Computed values

When a t-Hf0.5Zr0.5O2 (112) slab in vacuum (P42/nmc, 8 cation layers) (indexed using lattice parameters 3.6, 3.6 and 5.2 Å, alternating planes of hafnium and zirconium, uptake of 3 HCl per 37 Å² cell on each face) is calculated with r2SCAN+rVV10 (remark: not checked against measurements; it may have no barrier to the lower form; only metastable), the surface stress along the cell's 5.06 Å edge (positive if tensile) is -1.99 N/m, the surface stress perpendicular to the cell's 5.06 Å edge (positive if tensile) is -0.53 N/m and the magnitude of the shear surface stress along the cell's 5.06 Å edge is 0.01 N/m.